BaCaZn3 (space group Cmcm, #63) / DFT (r2SCAN) / plasma frequency: 3.95 eV / rms Fermi velocity: 4.56 ×10⁵ m/s / resistivity times mean free path: 16.3 ×10⁻¹⁶ Ω m² / lowest plasma frequency: 3.35 eV / highest plasma frequency: 4.27 eV / resistivity times mean free path along best axis: 13.9 ×10⁻¹⁶ Ω m²
Ag5F8 (space group C2/m, #12) / DFT (r2SCAN) / plasma frequency: 1.03 eV / rms Fermi velocity: 1.60 ×10⁵ m/s / resistivity times mean free path: 83.9 ×10⁻¹⁶ Ω m² / lowest plasma frequency: 0.37 eV / highest plasma frequency: 1.58 eV / resistivity times mean free path along best axis: 40.9 ×10⁻¹⁶ Ω m²
Eu3Al2Ge4 (space group C2/m, #12) / DFT (r2SCAN) / plasma frequency: 1.35 eV / rms Fermi velocity: 2.60 ×10⁵ m/s / resistivity times mean free path: 77.6 ×10⁻¹⁶ Ω m² / lowest plasma frequency: 1.01 eV / highest plasma frequency: 1.68 eV / resistivity times mean free path along best axis: 54.8 ×10⁻¹⁶ Ω m²
PrOs4Sb12 (space group Im-3) / DFT (r2SCAN) / plasma frequency: 1.96 eV / rms Fermi velocity: 2.43 ×10⁵ m/s / resistivity times mean free path: 36.0 ×10⁻¹⁶ Ω m²
EuCd (space group Pm-3m, #221) / DFT (r2SCAN) / plasma frequency: 3.90 eV / rms Fermi velocity: 5.08 ×10⁵ m/s / resistivity times mean free path: 17.6 ×10⁻¹⁶ Ω m²
Ni14CuAs (space group Amm2, #38) / DFT (r2SCAN) / plasma frequency: 3.82 eV / rms Fermi velocity: 2.33 ×10⁵ m/s / resistivity times mean free path: 10.2 ×10⁻¹⁶ Ω m² / lowest plasma frequency: 3.70 eV / highest plasma frequency: 3.98 eV / resistivity times mean free path along best axis: 8.17 ×10⁻¹⁶ Ω m²
HfMnGa5 (space group P4/mmm) / DFT (r2SCAN) / plasma frequency: 3.33 eV / rms Fermi velocity: 5.19 ×10⁵ m/s / resistivity times mean free path: 25.1 ×10⁻¹⁶ Ω m² / lowest plasma frequency: 2.91 eV / highest plasma frequency: 4.04 eV / resistivity times mean free path along best axis: 18.0 ×10⁻¹⁶ Ω m²
Zr6PdZn (space group I4/mmm, #139) / DFT (r2SCAN) / plasma frequency: 2.80 eV / rms Fermi velocity: 3.29 ×10⁵ m/s / resistivity times mean free path: 22.8 ×10⁻¹⁶ Ω m² / lowest plasma frequency: 2.61 eV / highest plasma frequency: 2.90 eV / resistivity times mean free path along best axis: 20.5 ×10⁻¹⁶ Ω m²
TiAg9 (space group C2/m) / DFT (r2SCAN) / plasma frequency: 3.13 eV / rms Fermi velocity: 4.03 ×10⁵ m/s / resistivity times mean free path: 22.1 ×10⁻¹⁶ Ω m² / lowest plasma frequency: 2.97 eV / highest plasma frequency: 3.29 eV / resistivity times mean free path along best axis: 20.7 ×10⁻¹⁶ Ω m²
TiV2Al2 (space group P4/mbm, #127) / DFT (r2SCAN) / plasma frequency: 2.67 eV / rms Fermi velocity: 2.61 ×10⁵ m/s / resistivity times mean free path: 20.4 ×10⁻¹⁶ Ω m² / lowest plasma frequency: 1.65 eV / highest plasma frequency: 3.99 eV / resistivity times mean free path along best axis: 9.81 ×10⁻¹⁶ Ω m²
Ni3InN (space group Pm-3m, #221) / DFT (r2SCAN) / plasma frequency: 3.04 eV / rms Fermi velocity: 3.69 ×10⁵ m/s / resistivity times mean free path: 20.5 ×10⁻¹⁶ Ω m²
Ti4CoSn (space group P4/mcc) / DFT (r2SCAN) / plasma frequency: 2.08 eV / rms Fermi velocity: 1.70 ×10⁵ m/s / resistivity times mean free path: 20.9 ×10⁻¹⁶ Ω m² / lowest plasma frequency: 1.90 eV / highest plasma frequency: 2.40 eV / resistivity times mean free path along best axis: 17.6 ×10⁻¹⁶ Ω m²
CaAu2In2 (space group P2_1/m, #11) / DFT (r2SCAN) / plasma frequency: 4.25 eV / rms Fermi velocity: 7.56 ×10⁵ m/s / resistivity times mean free path: 21.8 ×10⁻¹⁶ Ω m² / lowest plasma frequency: 3.23 eV / highest plasma frequency: 5.02 eV / resistivity times mean free path along best axis: 17.1 ×10⁻¹⁶ Ω m²
BaIrO3 (space group P6_3/mmc, #194) / DFT (r2SCAN) / plasma frequency: 2.79 eV / rms Fermi velocity: 3.05 ×10⁵ m/s / resistivity times mean free path: 26.2 ×10⁻¹⁶ Ω m² / lowest plasma frequency: 0.84 eV / highest plasma frequency: 4.69 eV / resistivity times mean free path along best axis: 10.8 ×10⁻¹⁶ Ω m²
Au5Sb (space group C2/m) / DFT (r2SCAN) / plasma frequency: 5.95 eV / rms Fermi velocity: 9.45 ×10⁵ m/s / resistivity times mean free path: 13.7 ×10⁻¹⁶ Ω m² / lowest plasma frequency: 5.61 eV / highest plasma frequency: 6.34 eV / resistivity times mean free path along best axis: 12.5 ×10⁻¹⁶ Ω m²
La4Sb2TeS (space group Imma, #74) / r²SCAN+rVV10 / plasma frequency: 3.26 eV / rms Fermi velocity: 5.72 ×10⁵ m/s / resistivity times mean free path: 27.4 ×10⁻¹⁶ Ω m² / lowest plasma frequency: 3.15 eV / highest plasma frequency: 3.38 eV / resistivity times mean free path along best axis: 25.6 ×10⁻¹⁶ Ω m²
VFeCo2 (space group R-3m, #166) / DFT (r2SCAN) / plasma frequency: 3.02 eV / rms Fermi velocity: 2.26 ×10⁵ m/s / resistivity times mean free path: 15.1 ×10⁻¹⁶ Ω m² / lowest plasma frequency: 3.02 eV / highest plasma frequency: 3.04 eV / resistivity times mean free path along best axis: 14.3 ×10⁻¹⁶ Ω m²
ZnAs (space group P-1, #2) / DFT (r2SCAN) / plasma frequency: 1.03 eV / rms Fermi velocity: 4.44 ×10⁵ m/s / resistivity times mean free path: 222 ×10⁻¹⁶ Ω m² / lowest plasma frequency: 0.55 eV / highest plasma frequency: 1.42 eV / resistivity times mean free path along best axis: 129 ×10⁻¹⁶ Ω m²
TbOsGa3 (space group Pm-3m, #221) / DFT (r2SCAN) / plasma frequency: 3.43 eV / rms Fermi velocity: 4.34 ×10⁵ m/s / resistivity times mean free path: 21.2 ×10⁻¹⁶ Ω m²
HfTi5Ru4 (space group P4/mmm, #123) / DFT (r2SCAN) / plasma frequency: 3.38 eV / rms Fermi velocity: 3.77 ×10⁵ m/s / resistivity times mean free path: 18.9 ×10⁻¹⁶ Ω m² / lowest plasma frequency: 2.42 eV / highest plasma frequency: 3.76 eV / resistivity times mean free path along best axis: 15.4 ×10⁻¹⁶ Ω m²
RhCu5Al6 (space group Cmmm, #65) / DFT (r2SCAN) / plasma frequency: 5.07 eV / rms Fermi velocity: 8.28 ×10⁵ m/s / resistivity times mean free path: 17.1 ×10⁻¹⁶ Ω m² / lowest plasma frequency: 4.64 eV / highest plasma frequency: 5.71 eV / resistivity times mean free path along best axis: 13.7 ×10⁻¹⁶ Ω m²
Ba3Pd2Ag2Zn4 (space group P-3m1, #164) / DFT (r2SCAN) / plasma frequency: 3.81 eV / rms Fermi velocity: 6.31 ×10⁵ m/s / resistivity times mean free path: 23.1 ×10⁻¹⁶ Ω m² / lowest plasma frequency: 2.80 eV / highest plasma frequency: 4.23 eV / resistivity times mean free path along best axis: 18.7 ×10⁻¹⁶ Ω m²
Y6Mg5Zn (space group Cmmm) / DFT (r2SCAN) / plasma frequency: 3.00 eV / rms Fermi velocity: 2.85 ×10⁵ m/s / resistivity times mean free path: 17.1 ×10⁻¹⁶ Ω m² / lowest plasma frequency: 2.92 eV / highest plasma frequency: 3.09 eV / resistivity times mean free path along best axis: 15.9 ×10⁻¹⁶ Ω m²
Cu3Nb(PO4)4 (space group Pm, #6) / DFT (r2SCAN) / plasma frequency: 1.21 eV / rms Fermi velocity: 2.88 ×10⁵ m/s / resistivity times mean free path: 97.1 ×10⁻¹⁶ Ω m² / lowest plasma frequency: 0.07 eV / highest plasma frequency: 2.08 eV / resistivity times mean free path along best axis: 32.5 ×10⁻¹⁶ Ω m²
Ti3CO2 (space group Fddd, #70) / DFT (r2SCAN) / plasma frequency: 3.06 eV / rms Fermi velocity: 3.05 ×10⁵ m/s / resistivity times mean free path: 17.2 ×10⁻¹⁶ Ω m² / lowest plasma frequency: 2.41 eV / highest plasma frequency: 3.76 eV / resistivity times mean free path along best axis: 11.8 ×10⁻¹⁶ Ω m²
CaNi5Al7 (space group Imm2, #44) / DFT (r2SCAN) / plasma frequency: 3.39 eV / rms Fermi velocity: 3.52 ×10⁵ m/s / resistivity times mean free path: 16.5 ×10⁻¹⁶ Ω m² / lowest plasma frequency: 3.04 eV / highest plasma frequency: 3.86 eV / resistivity times mean free path along best axis: 14.0 ×10⁻¹⁶ Ω m²
Mg4Cu (space group I4/m) / DFT (r2SCAN) / plasma frequency: 6.75 eV / rms Fermi velocity: 10.7 ×10⁵ m/s / resistivity times mean free path: 12.1 ×10⁻¹⁶ Ω m² / lowest plasma frequency: 6.34 eV / highest plasma frequency: 6.94 eV / resistivity times mean free path along best axis: 11.4 ×10⁻¹⁶ Ω m²
YRuB2 (space group Pnma) / DFT (r2SCAN) / plasma frequency: 2.07 eV / rms Fermi velocity: 1.77 ×10⁵ m/s / resistivity times mean free path: 22.4 ×10⁻¹⁶ Ω m² / lowest plasma frequency: 2.02 eV / highest plasma frequency: 2.18 eV / resistivity times mean free path along best axis: 20.2 ×10⁻¹⁶ Ω m²
Ag4Zn (space group C2/m) / DFT (r2SCAN) / plasma frequency: 8.38 eV / rms Fermi velocity: 13.1 ×10⁵ m/s / resistivity times mean free path: 9.41 ×10⁻¹⁶ Ω m² / lowest plasma frequency: 8.17 eV / highest plasma frequency: 8.49 eV / resistivity times mean free path along best axis: 8.83 ×10⁻¹⁶ Ω m²
MnP-type MoAs (space group Pnma, #62) / DFT (r2SCAN) / plasma frequency: 3.06 eV / rms Fermi velocity: 3.38 ×10⁵ m/s / resistivity times mean free path: 19.0 ×10⁻¹⁶ Ω m² / lowest plasma frequency: 2.44 eV / highest plasma frequency: 3.35 eV / resistivity times mean free path along best axis: 15.5 ×10⁻¹⁶ Ω m²
Mn5Te8 (space group P-3m1, #164) / r²SCAN+rVV10 / plasma frequency: 2.74 eV / rms Fermi velocity: 4.46 ×10⁵ m/s / resistivity times mean free path: 31.8 ×10⁻¹⁶ Ω m² / lowest plasma frequency: 2.58 eV / highest plasma frequency: 3.04 eV / resistivity times mean free path along best axis: 25.8 ×10⁻¹⁶ Ω m²
Y5Ni2Si (space group I4/mcm, #140) / DFT (r2SCAN) / plasma frequency: 2.02 eV / rms Fermi velocity: 2.04 ×10⁵ m/s / resistivity times mean free path: 26.9 ×10⁻¹⁶ Ω m² / lowest plasma frequency: 1.95 eV / highest plasma frequency: 2.14 eV / resistivity times mean free path along best axis: 25.7 ×10⁻¹⁶ Ω m²